hydrogen interstitial (H_i) in amorphous Ga-Zn oxide with Ga:Zn = 2:1, number of atoms: 168, sample index: 7 | HSE06 + transition-state theory with r2SCAN prefactors (remark: a learned potential made the glass; the activation energy is too high, to judge by measurements) | log10(D [cm²/s]) (q = +1, T = 100 °C): -17.1 | log10(D [cm²/s]) (q = +1, T = 200 °C): -13.9 | log10(D [cm²/s]) (q = +1, T = 300 °C): -11.8 | log10(D [cm²/s]) (q = +1, T = 400 °C): -10.3
hydrogen interstitial (H_i) in amorphous Ga-Zn oxide with Ga:Zn = 1:1, number of atoms: 162, sample index: 1 | DD-PBE0 + transition-state theory with r2SCAN prefactors (remark: a learned potential made the glass; the activation energy is too high, to judge by measurements) | log10(D [cm²/s]) (q = +1, T = 100 °C): -19.2 | log10(D [cm²/s]) (q = +1, T = 200 °C): -15.2 | log10(D [cm²/s]) (q = +1, T = 300 °C): -12.6 | log10(D [cm²/s]) (q = +1, T = 400 °C): -10.8
vacant O site in amorphous In–Ga–Zn oxide (In:Ga:Zn = 3:1:2), number of atoms: 168, sample index: 2 | HSE06 (relaxed in HSE06) + transition-state theory with r2SCAN prefactors (remark: a learned potential made the glass; not checked against measurements) | base-10 logarithm of the defect diffusivity in cm²/s at 100 °C, Fermi energy at the conduction band edge, with trapping at charge 0: -21.2 | base-10 logarithm of the defect diffusivity in cm²/s at 200 °C, Fermi energy at the conduction band edge, with trapping at charge 0: -17.2 | base-10 logarithm of the defect diffusivity in cm²/s at 300 °C, Fermi energy at the conduction band edge, with trapping at charge 0: -14.6 | base-10 logarithm of the defect diffusivity in cm²/s at 400 °C, Fermi energy at the conduction band edge, with trapping at charge 0: -12.8
H_i in a-In-Ga-Zn-O (In:Ga:Zn = 2:1:1), average of all samples | HISS + transition-state theory with r2SCAN prefactors (remark: a learned potential made the glass; the activation energy is too high, to judge by measurements) | log10(D [cm²/s]) (q = +1, T = 100 °C): -19.8 | log10(D [cm²/s]) (q = +1, T = 200 °C): -15.9 | log10(D [cm²/s]) (q = +1, T = 300 °C): -13.4 | log10(D [cm²/s]) (q = +1, T = 400 °C): -11.6
H_i in a-In-Ga-Zn-O (In:Ga:Zn = 3:2:1), number of atoms: 174, sample index: 2 | HISS + transition-state theory with r2SCAN prefactors (remark: a learned potential made the glass; the activation energy is too high, to judge by measurements) | log10(D [cm²/s]) (q = +1, T = 100 °C): -15.8 | log10(D [cm²/s]) (q = +1, T = 200 °C): -12.8 | log10(D [cm²/s]) (q = +1, T = 300 °C): -10.8 | log10(D [cm²/s]) (q = +1, T = 400 °C): -9.5
interstitial H in amorphous Ga2O3, 180-atom sample no. 1 | HSE06 + transition-state theory with r2SCAN prefactors (remark: a learned potential made the glass; the activation energy is too high, to judge by measurements) | log10(D [cm²/s]) (q = +1, T = 100 °C): -19.9 | log10(D [cm²/s]) (q = +1, T = 200 °C): -15.7 | log10(D [cm²/s]) (q = +1, T = 300 °C): -13.0 | log10(D [cm²/s]) (q = +1, T = 400 °C): -11.1
an O vacancy in amorphous InGaZnO4, 168-atom sample no. 5 | HSE06 (relaxed in HSE06) + transition-state theory with r2SCAN prefactors (remark: a learned potential made the glass; not checked against measurements; corrected for the glass's own relaxation) | base-10 logarithm of the defect diffusivity in cm²/s at 100 °C, Fermi energy at the conduction band edge, with trapping at charge 0: -17.6 | base-10 logarithm of the defect diffusivity in cm²/s at 200 °C, Fermi energy at the conduction band edge, with trapping at charge 0: -14.2 | base-10 logarithm of the defect diffusivity in cm²/s at 300 °C, Fermi energy at the conduction band edge, with trapping at charge 0: -12.0 | base-10 logarithm of the defect diffusivity in cm²/s at 400 °C, Fermi energy at the conduction band edge, with trapping at charge 0: -10.5
H_i in a-In-Ga-Zn-O (In:Ga:Zn = 1:1:2), number of atoms: 162, sample index: 8 | HISS + transition-state theory with r2SCAN prefactors (remark: a learned potential made the glass; the activation energy is too high, to judge by measurements) | base-10 logarithm of the defect diffusivity in cm²/s at 100 °C, Fermi energy at the conduction band edge, with trapping at charge -1: -17.2 | base-10 logarithm of the defect diffusivity in cm²/s at 200 °C, Fermi energy at the conduction band edge, with trapping at charge -1: -13.9 | base-10 logarithm of the defect diffusivity in cm²/s at 300 °C, Fermi energy at the conduction band edge, with trapping at charge -1: -11.8 | base-10 logarithm of the defect diffusivity in cm²/s at 400 °C, Fermi energy at the conduction band edge, with trapping at charge -1: -10.4